First-principles data

Au-Zn-Ga compound Au7Zn2Ga2 (No. 12) by r²SCAN -> number of electrons in occupied 4p states per Ga atom 2.4, mean energy of the filled gallium 4p states measured from the Fermi level -3.93 eV
Rh-Zn-Ga compound Rh2ZnGa (No. 51) by r²SCAN -> number of electrons in occupied 4d states per Rh atom 8.6, mean energy of the filled rhodium 4d states measured from the Fermi level -2.41 eV, number of electrons in occupied 3d states per Zn atom 10, mean energy of the filled zinc 3d states measured from the Fermi level -6.97 eV, number of electrons in occupied 4s states per Ga atom 1.0, mean energy of the filled gallium 4s states measured from the Fermi level -7.57 eV
BaCrV2O8 (barium chromium vanadium oxide) (No. 164) by r²SCAN+U -> number of electrons in occupied 2p states per O atom 4.8, occupied O 2p band centre relative to the VBM -2.62 eV
Y2IrSb (yttrium iridium antimonide) (No. 38) by r²SCAN -> number of electrons in occupied 4d states per Y atom 2.0, mean energy of the filled yttrium 4d states measured from the Fermi level -2.12 eV, number of electrons in occupied 5d states per Ir atom 8.2, mean energy of the filled iridium 5d states measured from the Fermi level -1.94 eV, number of electrons in occupied 5s states per Sb atom 1.5, mean energy of the filled antimony 5s states measured from the Fermi level -9.84 eV
LaPt2SnSb (lanthanum platinum tin antimonide) (No. 129) by r²SCAN -> number of electrons in occupied 5s states per Sn atom 1.4, mean energy of the filled tin 5s states measured from the Fermi level -8.02 eV, number of electrons in occupied 5p states per Sn atom 2.7, mean energy of the filled tin 5p states measured from the Fermi level -3.61 eV, number of electrons in occupied 5s states per Sb atom 1.5, mean energy of the filled antimony 5s states measured from the Fermi level -10.39 eV
Ge2SiTi6 (No. 189) by r²SCAN -> number of electrons in occupied 3p states per Si atom 3.2, mean energy of the filled silicon 3p states measured from the Fermi level -3.00 eV
BaSb2Se4 (No. 14) by r²SCAN+rVV10 -> number of electrons in occupied 5p states per Ba atom 6.0, occupied Ba 5p band centre relative to the VBM -12.79 eV, number of electrons in occupied 5s states per Sb atom 1.9, occupied Sb 5s band centre relative to the VBM -8.39 eV, number of electrons in occupied 5p states per Sb atom 2.5, number of electrons in occupied 4p states per Se atom 4.7
Fe2IrGa (F-43m) by r²SCAN -> number of electrons in occupied 3d states per Fe atom 6.7, mean energy of the filled iron 3d states measured from the Fermi level -2.79 eV, number of electrons in occupied 5d states per Ir atom 8.1, mean energy of the filled iridium 5d states measured from the Fermi level -3.38 eV, number of electrons in occupied 4s states per Ga atom 1.2, mean energy of the filled gallium 4s states measured from the Fermi level -7.97 eV
LiFe2F6 (P42nm) by r²SCAN+U -> number of electrons in occupied 3d states per Fe atom 5.8, occupied Fe 3d band centre relative to the VBM -5.47 eV, number of electrons in occupied 2p states per F atom 5.7, occupied F 2p band centre relative to the VBM -5.22 eV
SrZrPt2 (P4/mmm) by r²SCAN -> number of electrons in occupied 4d states per Zr atom 3.0, mean energy of the filled zirconium 4d states measured from the Fermi level -3.25 eV, number of electrons in occupied 5d states per Pt atom 9.1, mean energy of the filled platinum 5d states measured from the Fermi level -3.41 eV
Tm2Rh3Ge5 (C2/c) by r²SCAN -> number of electrons in occupied 5d states per Tm atom 2.1, mean energy of the filled thulium 5d states measured from the Fermi level -2.98 eV, number of electrons in occupied 4d states per Rh atom 8.4, mean energy of the filled rhodium 4d states measured from the Fermi level -3.21 eV, number of electrons in occupied 4s states per Ge atom 1.3, mean energy of the filled germanium 4s states measured from the Fermi level -9.31 eV
lead zirconate titanate 50/50 (No. 8) by r²SCAN -> number of electrons in occupied 3d states per Ti atom 2.0, occupied Ti 3d band centre relative to the VBM -3.24 eV, number of electrons in occupied 2p states per O atom 4.9, occupied O 2p band centre relative to the VBM -2.40 eV
K12PaO7 (potassium protactinium oxide) (No. 148) by r²SCAN+rVV10 -> number of electrons in occupied 3p states per K atom 5.9, mean energy of the filled potassium 3p states measured from the Fermi level -14.83 eV, number of electrons in occupied 6d states per Pa atom 1.7, mean energy of the filled protactinium 6d states measured from the Fermi level -3.44 eV, number of electrons in occupied 5f states per Pa atom 1.5, mean energy of the filled protactinium 5f states measured from the Fermi level -2.47 eV
AgCdCl4 (silver cadmium chloride) (No. 14) by r²SCAN+rVV10 -> number of electrons in occupied 4d states per Ag atom 9.5, occupied Ag 4d band centre relative to the VBM -3.19 eV, number of electrons in occupied 4d states per Cd atom 10, occupied Cd 4d band centre relative to the VBM -7.28 eV, number of electrons in occupied 3p states per Cl atom 5.5, occupied Cl 3p band centre relative to the VBM -2.35 eV
C18H26N4O12Zn (No. 2) by r²SCAN+rVV10 -> number of electrons in occupied 2p states per N atom 3.7, occupied N 2p band centre relative to the VBM -5.99 eV, number of electrons in occupied 1s states per H atom 0.6, occupied H 1s band centre relative to the VBM -6.13 eV, number of electrons in occupied 3d states per Zn atom 10, occupied Zn 3d band centre relative to the VBM -4.08 eV
Y-Au-In compound Y3AuIn3 (No. 12) by r²SCAN -> number of electrons in occupied 4d states per Y atom 1.9, mean energy of the filled yttrium 4d states measured from the Fermi level -1.84 eV, number of electrons in occupied 5d states per Au atom 9.5, mean energy of the filled gold 5d states measured from the Fermi level -5.01 eV, number of electrons in occupied 5s states per In atom 1.2, mean energy of the filled indium 5s states measured from the Fermi level -5.80 eV
C4H2Cl2N2 (No. 14) by r²SCAN+rVV10 -> number of electrons in occupied 3p states per Cl atom 5.0, occupied Cl 3p band centre relative to the VBM -2.47 eV
TlGa3Cl8 (thallium gallium chloride) (No. 12) by r²SCAN+rVV10 -> number of electrons in occupied 3p states per Cl atom 5.4, occupied Cl 3p band centre relative to the VBM -1.98 eV
Fe-Co compound Fe3Co (No. 65) by r²SCAN -> number of electrons in occupied 3d states per Fe atom 6.8, mean energy of the filled iron 3d states measured from the Fermi level -2.55 eV, number of electrons in occupied 3d states per Co atom 7.8, mean energy of the filled cobalt 3d states measured from the Fermi level -2.59 eV
Cr2RhB2 (chromium rhodium boride) (No. 71) by r²SCAN -> number of electrons in occupied 3d states per Cr atom 5.0, mean energy of the filled chromium 3d states measured from the Fermi level -2.12 eV, number of electrons in occupied 4d states per Rh atom 8.1, mean energy of the filled rhodium 4d states measured from the Fermi level -3.77 eV, number of electrons in occupied 2p states per B atom 2.6, mean energy of the filled boron 2p states measured from the Fermi level -4.71 eV
YMoN3 (yttrium molybdenum nitride) (No. 40) by r²SCAN -> number of electrons in occupied 4d states per Y atom 1.3, occupied Y 4d band centre relative to the VBM -2.78 eV, number of electrons in occupied 4d states per Mo atom 3.7, occupied Mo 4d band centre relative to the VBM -3.94 eV, number of electrons in occupied 2p states per N atom 4.0, occupied N 2p band centre relative to the VBM -2.47 eV
Rb2SrTlSb2 (rubidium strontium thallium antimonide) (No. 26) by r²SCAN+rVV10 -> number of electrons in occupied 4p states per Rb atom 6.0, mean energy of the filled rubidium 4p states measured from the Fermi level -13.14 eV, number of electrons in occupied 6s states per Tl atom 1.6, mean energy of the filled thallium 6s states measured from the Fermi level -6.50 eV, number of electrons in occupied 6p states per Tl atom 1.9, number of electrons in occupied 5s states per Sb atom 1.7
Sr2Mg3ZnGe4 (P-4m2) by r²SCAN -> number of electrons in occupied 3d states per Zn atom 10, mean energy of the filled zinc 3d states measured from the Fermi level -7.29 eV, number of electrons in occupied 4s states per Ge atom 1.7, mean energy of the filled germanium 4s states measured from the Fermi level -8.30 eV, number of electrons in occupied 4p states per Ge atom 4.0, mean energy of the filled germanium 4p states measured from the Fermi level -2.25 eV
LiZn2GaCl6 (C2/c) by r²SCAN+rVV10 -> number of electrons in occupied 3d states per Zn atom 10, occupied Zn 3d band centre relative to the VBM -6.42 eV, number of electrons in occupied 4s states per Ga atom 1.9, occupied Ga 4s band centre relative to the VBM -2.56 eV, number of electrons in occupied 4p states per Ga atom 0.8, number of electrons in occupied 3p states per Cl atom 5.6